HSE06 predicts that W$_{5}$Ti$_{2}$ (No. 166) has an E$_{form}$ of -0.03 eV per atom.
PBEsol predicts that Cu$_{4}$PdAg$_{3}$Hf$_{4}$ (No. 107) has an E$_{form}$ of -0.19 eV per atom.
PBEsol gives InGa2N2As (P3m1) an E$_{form}$ of -0.11 eV per atom.
r2SCAN+D3(BJ) gives NbTa$_{2}$Se$_{6}$H$_{3}$ (No. 8) an E$_{form}$ of -0.87 eV per atom.
r2SCAN predicts that CrMo$_{2}$VN$_{4}$ (No. 156) has an E$_{form}$ of -0.71 eV per atom.
MS1 predicts that Ta5VSi2 (P-4m2) has an E$_{form}$ of -0.22 eV per atom.
HSE06 gives HgSb$_{2}$Se$_{2}$Cl$_{2}$ (No. 12) an E$_{form}$ of -0.44 eV per atom.
r2SCAN predicts that LaRhAsO (P4/nmm) has an E$_{form}$ of -2.17 eV per atom.
r2SCAN predicts that AgTeSe$_{4}$ (No. 13) (remark: doubtful: it includes the strain energy of another functional's geometry) has an E$_{form}$ of 0.08 eV per atom.
SevenNet-l3i5 (machine-learned potential) gives IrMnTaTi (No. 216) an E$_{form}$ of -0.58 eV per atom.
r2SCAN+D3(BJ) gives a nanosheet of RuAg$_{2}$Br$_{6}$ (No. 148) (1-layer-thick film) an E$_{form}$ of -0.51 eV per atom.
LDA gives W$_{3}$TaSe$_{7}$Te (No. 156) (remark: doubtful: it includes the strain energy of another functional's geometry) an E$_{form}$ of -0.57 eV per atom.
MACE-MPA-0 (machine-learned potential) predicts that PtNi$_{3}$Si$_{8}$ (No. 221) has an E$_{form}$ of -0.35 eV per atom.
r2SCAN gives MgTiIrAl (F-43m) an E$_{form}$ of -0.73 eV per atom.
LDA predicts that Pt$_{5}$B$_{2}$ (No. 15) (remark: doubtful: it includes the strain energy of another functional's geometry) has an E$_{form}$ of -0.18 eV per atom.
MACE-MPA-0 (machine-learned potential) gives MgZn2Se2Te (Cmc21) an E$_{form}$ of -0.81 eV per atom.